Simulation summary

With r2SCAN, we obtain for η-Hf3N2 (space group R-3m) a density of 13.53 g/cc, an E_hull (compound itself excluded from the hull) of -27 meV/atom, a cohesive energy of 7.40 eV atom⁻¹ and a density of states at the Fermi level of 0.25 per eV per atom. With r2SCAN, we obtain for Ge₂N₂Sr₃ (space group P2₁/m) a density of 4.63 g/cc, an E_hull (compound itself excluded from the hull) of -11 meV/atom, a cohesive energy of 4.06 eV atom⁻¹ and a density of states at the Fermi level of 0.15 per eV per atom. Calculations on Ba₄O₉Sb₂ (space group P6₃/m) with r2SCAN yield a density of 5.85 g/cc, an E_hull (compound itself excluded from the hull) of -21 meV/atom and a cohesive energy of 5.05 eV atom⁻¹. With r2SCAN, we obtain for OsBe15Sn16As32 (space group P-4) a density of 5.35 g/cc, an E_hull (compound itself excluded from the hull) of 43 meV/atom, a cohesive energy of 3.47 eV atom⁻¹ and a density of states at the Fermi level of 0.08 per eV per atom. With HSE06, we obtain for Cu₂InSSe₂ (space group Cc) a density of 5.40 g/cc and an E_hull (compound itself excluded from the hull) of 58 meV/atom. With r2SCAN+rVV10, we obtain for Bi₂LaPd (space group P4/nmm) a density of 10.17 g/cc, an E_hull (compound itself excluded from the hull) of 4 meV/atom, a cohesive energy of 4.26 eV atom⁻¹ and a density of states at the Fermi level of 0.67 per eV per atom. Calculations on OZr₃ (space group P6₃22) with r2SCAN yield a density of 6.70 g/cc, an E_hull (compound itself excluded from the hull) of 7 meV/atom, a cohesive energy of 6.49 eV atom⁻¹ and a density of states at the Fermi level of 0.69 per eV per atom. With r2SCAN+rVV10, we obtain for Mg₂N₂Zr (space group P-3m1) a density of 4.11 g/cc, an E_hull (compound itself excluded from the hull) of 96 meV/atom, a cohesive energy of 5.08 eV atom⁻¹ and a density of states at the Fermi level of 0.24 per eV per atom. Calculations on CrNbSe₅ (space group P2₁/m) with r2SCAN+rVV10 yield a density of 5.92 g/cc, an E_hull (compound itself excluded from the hull) of -10 meV/atom, a cohesive energy of 4.20 eV atom⁻¹ and a density of states at the Fermi level of 0.23 per eV per atom. Calculations on AlCu₃Ti (space group R-3m) with r2SCAN yield a density of 6.68 g/cc, an E_hull (compound itself excluded from the hull) of 111 meV/atom, a cohesive energy of 4.15 eV atom⁻¹ and a density of states at the Fermi level of 0.48 per eV per atom. With r2SCAN, we obtain for WC-type NTa a density of 15.03 g/cc, an E_hull (compound itself excluded from the hull) of 20 meV/atom and a cohesive energy of 7.67 eV atom⁻¹. Experimentally, NTa (hexagonal, P-62m) has a density of 14.36 g/cm³ (theoretical (X-ray) density) and a cohesive energy of 7.8 eV per atom (atomization enthalpy at 298 K, thermochemical cycle). Calculations on GaLa₃ (space group Pm-3m) with PBEsol yield a density of 7.15 g/cc, an E_hull (compound itself excluded from the hull) of 36 meV/atom and a density of states at the Fermi level of 1.33 per eV per atom.